formula, space group, system, functional, remark, result
aqueous half-reaction [FeF3(H2O)3] + e⁻ ⇌ [FeF3(H2O)2]⁻ + H2O, -, -, ωB97M-V/C-PCM//B3LYP-D4 with no outer waters and a literature proton hydration energy, the same calculation in ωB97M-V/SMD missed its lab check, standard reduction potential vs SHE 0.24 V
gas-phase dissociative ionization e⁻ + PMe2(NCO) → PMe2⁺ + NCO + 2 e⁻, -, -, CCSD(T)//ωB97X-D3(BJ), not checked against measurements, thermochemical threshold energy at 0 K 11.83 eV
gas-phase reaction MoOCl4 + HOSiH2OSiH2OH → Mo(OSiH2OSiH2OH)(OH)Cl4, -, second reactant: a molecular model of a pair of neighbouring silanols; surface modeled: silica, ωB97X-D3(BJ), -, Hirshfeld charge on the Mo in the product 0.85 e
polar o-phase (Pca21) HfO2 (011) film with 8 layers of metal ions and vacuum on both sides, -, "polar c axis, coverage of 3 HCl per 37 Å² on each face", r2SCAN+rVV10, not checked against measurements; it may have no barrier to the lower form; sensitive to the arrangement of H; only metastable; the k-mesh can miss a band edge, ionisation energy (polarization's positive face) 6.91 eV; ionisation energy (polarization's negative face) 7.49 eV; electron affinity (polarization's positive face) 3.69 eV; electron affinity (polarization's negative face) 4.27 eV; theoretical band gap (counting any surface states) 3.2 eV
hydrogen-passivated silicon (110) surface, -, "neutral Bi atom on Si's site, lateral cell area of 1.25 nm²", RPBE//r2SCAN+rVV10, r2SCAN+rVV10 missed its lab check, "segregation energy from the sixth atomic layer to the top atomic layer (negative if favourable) -0.05 eV; segregation energy from the sixth atomic layer to the second atomic layer (negative if favourable) -0.01 eV; segregation energy from the sixth atomic layer to the third atomic layer (negative if favourable) 0.00 eV; segregation energy from the sixth atomic layer to the fourth atomic layer (negative if favourable) -0.02 eV; segregation energy from the sixth atomic layer to the top atomic layer, with that site's H gone to the gas as ½ H2 (negative if favourable) -1.65 eV"
2H-MoSe2, -, Br_Se, r2SCAN+rVV10 with HSE06 band edges, this method missed its lab check, highest stable charge 1 e
diamond cubic Si, Fd-3m, "Ca migration by the interstitial mechanism, path: the lowest for long-range travel, charge +2", PBEsol, -, migration barrier 1.53 eV
cubic Mo3Si, No. 223, off-center F on the Mo site, LAK + defect scattering theory, not checked against measurements, residual resistivity in the dilute limit 22.1 μΩ cm per at.%
gas-phase dissociative electron attachment e⁻ + Sn(NMe2)3 → Sn(NMe2)2⁻ + NMe2, -, -, PBE0-D3(BJ)//ωB97X-D3(BJ), not checked against measurements, thermochemical threshold energy at 0 K 0.31 eV
gaseous TiF2(NMe2), -, name: (dimethylamido)difluorotitanium, PBE0-D3(BJ)//ωB97X-D3(BJ), not checked against measurements, vertical ionization energy 7.70 eV; adiabatic ionization energy 7.48 eV; vertical electron affinity 0.20 eV
MgNiGe, Pnma, -, PBEsol, not checked against measurements, ballistic conductance per area (across the (001) plane) 0.492 ×10¹⁵ S/m²; ballistic conductance per area (across the (100) plane) 0.417 ×10¹⁵ S/m²; ballistic conductance per area (across the (010) plane) 0.649 ×10¹⁵ S/m²; ballistic conductance per area (across the (110) plane) 0.596 ×10¹⁵ S/m²; ballistic conductance per area (across the (101) plane) 0.477 ×10¹⁵ S/m²; ballistic conductance per area (across the (011) plane) 0.630 ×10¹⁵ S/m²
Au adsorbed on free-standing single-layer h-BN, -, -, r2SCAN+rVV10, the conduction band edge is a weakly bound state; such values missed their lab check, transition level below conduction band (+1/0) 5.41 eV; transition level below conduction band (0/-1) 2.25 eV